Computed values

formula; symmetry; system; method; remark; total energy with respect to the P42/mnm structure [meV/atom]
tetragonal CSe₂; P4₂/mnm; initial structure: P41212; rVV10; -; -6.01
tetragonal CO₂; P4₂/mnm; initial structure: P41212; LDA; doubtful: it includes the strain energy of another functional's geometry; -0.15